{"formula": "BaFePtP2", "sg": "F222, no. 22", "xc": "GGA-PBEsol", "density [g/cm³]": 7.879, "mean distance to the nearest neighbour [Å]": 2.521, "lattice constant a [Å]": 5.561, "lattice constant b [Å]": 5.562, "lattice constant c [Å]": 12.27, "mean distance from the Pt site to its 4 nearest neighbours [Å]": 2.318}
{"formula": "Yb6TaO12", "sg": "R-3", "xc": "GGA-PBEsol", "density [g/cm³]": 9.822, "mean distance to the nearest neighbour [Å]": 2.093, "lattice constant a [Å]": 9.554, "lattice constant c [Å]": 9.055, "mean distance from the Yb site to its 6 nearest neighbours [Å]": 2.226}
{"formula": "ordered Cs1.5Na1.5P", "sg": "P3m1, no. 156", "xc": "HSE", "density [g/cm³]": 2.845, "mean distance to the nearest neighbour [Å]": 3.164, "lattice constant a [Å]": 5.059, "mean distance from the P site to its first shell of neighbours [Å]": 3.242}
{"formula": "Sr3SnGe5P6", "sg": "Cm", "xc": "r²SCAN", "density [g/cm³]": 4.493, "mean distance to the nearest neighbour [Å]": 2.630, "lattice constant a [Å]": 6.810, "lattice constant b [Å]": 11.79, "lattice constant c [Å]": 8.859, "β of the conventional cell [°]": 104.8}